Computed values

| Formula | Symmetry | System | Theory | Remark | Principal ⁷³Ge hyperfine value (smallest in size) [MHz] | Principal ⁷³Ge hyperfine value (middle in size) [MHz] | Principal ⁷³Ge hyperfine value (largest in size) [MHz] |
|---|---|---|---|---|---|---|---|
| α-quartz germanium(IV) oxide | - | substitutional N on the O site complexed with substitutional N on the O site, charge +1, spin 1/2, about C1 symmetry, nucleus: Ge with 3 O at 1.72 to 1.75 Å and 1 N at 1.96 Å, 3.04 Å from the atom with the most spin | HSE06 | the isotropic part lacks core polarization | 2.02 | 3.66 | 4.31 |
| diamond-cubic Ge | Fd-3m | S on Ge's site next to interstitial O, at the measured lattice, charge +1, spin 1/2, about C1 symmetry, nucleus: Ge with 4 Ge at 2.44 to 2.45 Å, 6.08 Å from the atom with the most spin | HSE06 | the isotropic part lacks core polarization | -16.5 | -16.8 | -19.8 |
| zinc blende SiGe | F-43m | F interstitial defect complexed with an O interstitial defect, an ordered alloy, charge 0, spin 1/2, about Cs symmetry, nucleus: Ge with 4 Si at 2.40 Å, 3.83 Å from the atom with the most spin | HSE06 | this charge is never the stable one; sensitive to the k-mesh; the isotropic part lacks core polarization | -10.8 | -11.2 | -19.3 |